First-principles data

Compound	Case	Functional	Remark	Gallium 2p core-level binding energy minus its mean value in the film without defects [eV]
a-In-Ga-O (cation ratio In:Ga = 1:2)	Ga atom (neighbours O at 1.90, 1.98, 2.04 and 2.04 Å; H at 1.57 Å; nearest metal Ga at 3.12 Å; 1.57 Å from the defect) at an O vacancy holding two H (charge 0; as two H on metals; the missing O was bonded to 1 In and 2 Ga; nearest metals Ga at 2.0 Å, Ga at 2.2 Å, In at 2.3 Å, Ga at 2.8 Å and Ga at 3.5 Å)	HSE06 ΔSCF on r2SCAN geometries	not checked against measurements; a learned potential made the glass	-0.60